DFT results

Calculations on the gas-phase ion-pair formation e⁻ + Cu(NH2) → Cu⁺ + NH2⁻ + e⁻ with r2SCAN-D4//ωB97X-D3(BJ) (remark: not checked against measurements) yield a thermochemical threshold at 0 K of 10.32 eV.
With ωB97M-V//ωB97X-D3(BJ), we obtain for the gas-phase ion-pair formation e⁻ + SnH3(OiPr) → SnH3⁻ + OiPr⁺ (rearranged) + e⁻ (remark: not checked against measurements) a thermochemical threshold at 0 K of 7.00 eV.